Computed values

Calculations on As on Se's site in Ge4Se9 (space group Pca21) (site 4a at 0.15 0.3 0.09, in the growth that favours it most) with r²SCAN+rVV10 with HSE06 band edges yield an E_form at the VBM (q = +1) of 0.88 eV, an E_form at the VBM (q = 0) of 1.53 eV and an E_form at the VBM (q = -1) of 2.89 eV. With r²SCAN+rVV10 with HSE06 band edges, we obtain for S on the O site in monoclinic C₉H₇NO₄Zn (space group C2/c) (8f lattice site located at 0.21, 0.01, 0.3) a no. of unpaired electrons for defect charge +1 of 1 and a no. of unpaired electrons for defect charge 0 of 0.00. Calculations on the (100) facet of orthorhombic Y₂MnS₄ (space group Cmc2₁) (terminated by Y₂MnS₄ over Y₂MnS₄, from the bulk band edges) with r2SCAN yield a CBM depth below vacuum of 4.2 eV. Calculations on interstitial Sb in wurtzite AlSb (growth conditions most conducive to defect formation) with r²SCAN+rVV10 with HSE06 band edges yield a defect formation enthalpy with the Fermi energy at midgap of 2.94 eV.